Calculated properties

PBEsol run on Si3Ge2Sn [P3m1], (11-20) surface, 6.0 Å film, hydrogen-capped finished: electron affinity = 3.3 eV
WC run on ZrSn₂Se₅S, ultrathin sheet finished: electron affinity = 5.6 eV